First-principles data

r²SCAN-L run on BaNiO5PdY [P4mm, #99] finished: reflectance at 589 nm = 43.39 %, refractive index at 589 nm = 1.786, extinction coefficient at 589 nm = 2.204, refractive index at 193 nm = 1.939, extinction coefficient at 193 nm = 0.900
HSE06+BSE run on KNbO3 [Pm-3m] finished: reflectance at 589 nm = 20.42 %, refractive index at 589 nm = 2.649 [measured: KNbO3 (Amm2): refractive index = 2.3]
MN15-L run on PbPd [Pnma, #62] finished: reflectance at 589 nm = 68.40 %, refractive index at 589 nm = 2.230, extinction coefficient at 589 nm = 4.218, refractive index at 193 nm = 1.004, extinction coefficient at 193 nm = 1.858
HSE06 hybrid DFT run on MnNa2S4Sn [I-4, #82] finished: reflectance at 589 nm = 16.00 %, refractive index at 589 nm = 2.333, extinction coefficient at 589 nm = 0.000, refractive index at 193 nm = 2.183, extinction coefficient at 193 nm = 1.024
OFR2 run on Ir8Ni [I4/mmm, #139] finished: reflectance at 589 nm = 76.63 %, refractive index at 589 nm = 2.861, extinction coefficient at 589 nm = 5.836, refractive index at 193 nm = 0.914, extinction coefficient at 193 nm = 1.929
DFT (PBEsol) run on CaIn2Ir [Cmcm, #63] finished: reflectance at 589 nm = 50.27 %, refractive index at 589 nm = 2.691, extinction coefficient at 589 nm = 2.832, refractive index at 193 nm = 1.212, extinction coefficient at 193 nm = 1.956
DFT (PBEsol) run on Mg4TaAg5 [P4/mmm] finished: reflectance at 589 nm = 70.46 %, refractive index at 589 nm = 2.083, extinction coefficient at 589 nm = 4.324, extinction coefficient at 193 nm = 1.434
DFT (PBEsol) run on Ag2BaGeSSe3 [Cm, #8] finished: reflectance at 589 nm = 30.91 %, refractive index at 589 nm = 3.344, extinction coefficient at 589 nm = 0.698, refractive index at 193 nm = 1.700, extinction coefficient at 193 nm = 2.011